With derived from G0W0 with the Bethe-Salpeter equation (from r²SCAN) and from G₀W₀@r²SCAN, we obtain for Li2B2Se5 (Cmcm) a lowest singlet exciton binding energy as a fraction of the minimum direct G0W0 band gap of 24.2 %.